Computed values

With GLLB-SC, we obtain for Pb2 S2 Se1 Sn2 Te1 [Cm] (remark: doubtful) a harmonic mean of the directional hole effective masses of 0.132 m0.

With r²SCAN, we obtain for Ge1 K1 Mg1 O4 Rb1 [I-4] a harmonic mean of the directional hole effective masses of 2.789 m0, an ω_max(Γ) of the simulation cell of 804.0 cm-1 and a formation energy referenced to the I-4 phases of K2MgGeO4 and Rb2MgGeO4 of 11.34 meV/atom.

With r2SCAN-L, we obtain for H2 Sr2 Te1 [I4/mmm] a harmonic mean of the directional hole effective masses of 0.688 m0.

With r²SCAN, we obtain for BaMgAsCl [P4/nmm] a harmonic mean of the directional hole effective masses of 1.101 m0.

With HSE, we obtain for Cu2MgGeS2Te2 [Fmm2] (remark: doubtful) a harmonic mean of the directional hole effective masses of 0.442 m0.

With GGA-PBEsol, we obtain for BaSrAuAs [F-43m] a harmonic mean of the directional hole effective masses of 0.205 m0, a Hill shear modulus of 25.01 GPa, a VRH Young's modulus of 63.21 GPa, an elastic stiffness constant C11 of 88.81 GPa and an elastic stiffness constant C12 of 22.45 GPa.

Calculations on Cd1 Pb3 Se4 [C2/m] with mBJ yield a harmonic mean of the directional hole effective masses of 0.285 m0.

Calculations on Mg5 O2 Te3 [I-4m2] with LDA yield a harmonic mean of the directional hole effective masses of 0.527 m0.

With r²SCAN, we obtain for Be1 Cd1 Se4 Zn2 [P-42m] a harmonic mean of the directional hole effective masses of 0.327 m0.

Calculations on Ca2Li2SeTeF2 [P4mm] with vdW-DF yield a harmonic mean of the directional hole effective masses of 0.660 m0.

With GGA-PBEsol, we obtain for Br1 Cs1 O4 [F-43m] (remark: doubtful) a harmonic mean of the directional hole effective masses of 2.865 m0.

Calculations on Ge1 K2 Mo1 N4 [I-4] with SOGGA yield a harmonic mean of the directional hole effective masses of 1.375 m0.

With GGA-PBEsol, we obtain for Cs1 I6 In2 Rb1 [Cm] (remark: doubtful) a harmonic mean of the directional hole effective masses of 1.286 m0.

Calculations on Li2HfI6 [R-3] with vdW-DF yield a harmonic mean of the directional hole effective masses of 1.009 m0.

Calculations on Cu3 Se3 Ta1 Te1 [R3m] with r2SCAN+D3(BJ) yield a harmonic mean of the directional hole effective masses of 0.546 m0.

With LDA, we obtain for Ag1 Cd1 Cu1 Se2 Si1 Te2 [P1] (remark: doubtful: the gap is so narrow that the bands may be inverted) a harmonic mean of the directional hole effective masses of 0.131 m0.

Calculations on Cd2 Hg1 Mg3 S6 [P3m1] with optB86b-vdW yield a harmonic mean of the directional hole effective masses of 0.438 m0.

With AM05, we obtain for PbMg2SeTe2 [Cm] a harmonic mean of the directional hole effective masses of 0.644 m0.

With PBEsol+D3(BJ), we obtain for CaAg2S2 [P-3m1] a harmonic mean of the directional hole effective masses of 0.383 m0.

Calculations on Ag1 In1 Sn1 Te4 [I-4] with TASK yield a harmonic mean of the directional hole effective masses of 0.277 m0.

Calculations on Cs2 Ge1 Hg1 Se4 [I-42m] with SCAN+rVV10 yield a harmonic mean of the directional hole effective masses of 0.706 m0.

Calculations on As4 Ge1 Mg2 Si1 [I-4] with r²SCAN yield a harmonic mean of the directional hole effective masses of 0.250 m0, an ω_max(Γ) of the simulation cell of 383.9 cm-1 and a formation energy referenced to the I-42d phases of MgSiAs2 and MgGeAs2 of -0.427 meV/atom.

Calculations on Al2 Ca1 Ge1 O8 Si1 [P3] with r2SCAN+D3(BJ)-ATM (remark: doubtful) yield a harmonic mean of the directional hole effective masses of 5.641 m0.

Calculations on HgMg3S2Te2 [R3m] with GGA-PBEsol (remark: doubtful: the gap is so narrow that the bands may be inverted) yield a harmonic mean of the directional hole effective masses of 0.146 m0.